DFT results

Crystal & Theory & Remark & ΔE_mix vs. Fm-3m Al and Fm-3m Ti [meV atom⁻¹] \\
\hline
L12 TiAl3 & PBE & doubtful: the cell and its end members may not have kept one structure & -390.5 \\